Calculated properties

At the HSE06 hybrid DFT level, Zr_Nb in ordered CrTa0.5Nb0.5C2 (R-3m) (1 in 4) shows a density of states within about 0.4 eV of the Fermi energy of 0.184 states/eV per atom, a spin polarization around the Fermi energy of 35.37 % and a largest atomic spin magnetic moment of 2.530 μB.